{"compound": "Mg₅HgO₆", "space_group": "No. 12", "method": "PBEsol", "transverse speed of sound in a polycrystal [km/s]": 3.768, "elastic Debye temperature [K]": 574.1}
{"compound": "ScGaAl₂N₄", "space_group": "No. 65", "method": "PBEsol", "transverse speed of sound in a polycrystal [km/s]": 5.594, "elastic Debye temperature [K]": 875.0}
{"compound": "NiCu₂Ag", "space_group": "No. 10", "method": "EAM (force field)", "transverse speed of sound in a polycrystal [km/s]": 1.516, "elastic Debye temperature [K]": 215.8}
{"compound": "LaYTa2O8", "space_group": "P2", "method": "PBEsol", "transverse speed of sound in a polycrystal [km/s]": 2.950, "elastic Debye temperature [K]": 419.2}
{"compound": "Zr₈CuAgGa₂", "space_group": "No. 89", "method": "PET-OMat-S (machine-learned potential)", "transverse speed of sound in a polycrystal [km/s]": 1.931, "elastic Debye temperature [K]": 237.3}
{"compound": "Sc6Os3RuAu2", "space_group": "I4mm", "method": "PET-OMAD-S (machine-learned potential)", "transverse speed of sound in a polycrystal [km/s]": 2.316, "elastic Debye temperature [K]": 301.0}
{"compound": "Ag₂CrInO₄", "space_group": "No. 12", "method": "PBEsol", "remark": "not the ground state", "transverse speed of sound in a polycrystal [km/s]": 2.285, "elastic Debye temperature [K]": 325.8}
{"compound": "V₃Pd₆ZnCd₂", "space_group": "No. 65", "method": "SevenNet-0 (machine-learned potential)", "remark": "doubtful: it relaxed to a cell whose proportions differ from the given one's by over 8%", "transverse speed of sound in a polycrystal [km/s]": 2.182, "elastic Debye temperature [K]": 293.7}
{"compound": "MoWPt₈", "space_group": "No. 83", "method": "MACE-MPA-0 (machine-learned potential)", "transverse speed of sound in a polycrystal [km/s]": 2.324, "elastic Debye temperature [K]": 311.4}
{"compound": "Al₄TiO₈", "space_group": "No. 12", "method": "PBEsol", "transverse speed of sound in a polycrystal [km/s]": 5.205, "elastic Debye temperature [K]": 794.8}
{"compound": "Cs₂RbIr₃S₆", "space_group": "No. 8", "method": "PET-MAD-S 1.6 (machine-learned potential)", "transverse speed of sound in a polycrystal [km/s]": 2.361, "elastic Debye temperature [K]": 278.5}
{"compound": "Pb₅S₂Te₃", "space_group": "No. 12", "method": "PBEsol", "remark": "doubtful: it relaxed to a cell whose proportions differ from the given one's by over 8%", "transverse speed of sound in a polycrystal [km/s]": 1.865, "elastic Debye temperature [K]": 198.4}
{"compound": "BSi2P", "space_group": "I-42d", "method": "r²SCAN", "transverse speed of sound in a polycrystal [km/s]": 6.308, "elastic Debye temperature [K]": 835.0}
{"compound": "GaAl2B2P5", "space_group": "R3m", "method": "PBEsol", "transverse speed of sound in a polycrystal [km/s]": 4.552, "elastic Debye temperature [K]": 588.9}
{"compound": "NiAs-type barium oxide", "system": "P63/mmc before relaxation", "method": "PBEsol", "transverse speed of sound in a polycrystal [km/s]": 2.167, "elastic Debye temperature [K]": 267.0, "experiment": "BaO (NaCl structure, Fm-3m): Debye temperature 291 K (from elastic constants, from measured elastic constants); BaO (rock salt, Fm-3m): transverse speed of sound 2.43 km/s (298 K, adiabatic, Hill average of single-crystal constants, ultrasonic pulse)"}
{"compound": "Mg₃ZnO₂S₂", "space_group": "No. 5", "method": "MACE-MPA-0 (machine-learned potential)", "transverse speed of sound in a polycrystal [km/s]": 2.966, "elastic Debye temperature [K]": 388.1}